First-principles data

According to DFT-HSE06, substitutional Mn on the Si site in 4H-SiC [P6_3mc, hexagonal] (4H polytype, charge -2, spin 5/2, on the hexagonal site of Si, about C3v symmetry, nucleus: C with 4 Si at 1.87 to 1.91 Å, 4.79 Å from the atom with the most spin, mean of 3 alike) has an isotropic ¹³C hyperfine coupling a of 1.21 MHz, an axial ¹³C hyperfine coupling b (A∥ = a + 2b) of 0.22 MHz, a net spin on the atom (in its Voronoi cell) of 0.004 electrons, a net s spin on the atom (in its PAW sphere) of 0.001 electrons and a net p spin on the atom (in its PAW sphere) of 0.002 electrons.